Simulation summary

formula & symmetry & functional & remark & hole conductivity effective mass (directional harmonic mean) [m₀] \\
\hline
monoclinic Ti₂HgI₂Br₂ & C2/m & DFT (PBEsol) & doubtful: the gap is so narrow that the bands may be inverted & 1.251 \\